Computed values

lutetium niobium oxide LuNbO4 (space group C2/m) by DFT-r2SCAN => magnitude of e²qQ/h at the Nb site 25.6 MHz, highest zero-field quadrupole resonance frequency of the Nb nuclei 4.26 MHz